| crystal | space group | method | density of states N(E) averaged over approximately E_F ± 0.2 eV [states/eV per atom] |
|---|---|---|---|
| BaZnIn3 | I4mm | HISS | 0.259 |